Crystal, Case, Functional, Remark, Initial-state O 1s core-level binding energy shift relative to the O average in the defect-free film [eV], "Initial-state contribution to the O 1s binding energy shift, referenced to the same atom with no defect present [eV]"
amorphous InGaZnO4, "O atom (bonded to 1 In and 2 Ga; 2.65 Å from the defect) at interstitial H (charge -1; as H on metal; nearest metals Ga at 1.7 Å, Zn at 1.7 Å, Ga at 3.0 Å, In at 3.3 Å and Ga at 3.4 Å)", r2SCAN, "not checked against measurements; a learned potential made the glass; the structure isn't a minimum in HSE06; usually not the lowest form at this charge; without the cell's charged background, about 0.2 eV higher per unit of positive charge; with the core hole its sign may differ", -0.10, -0.20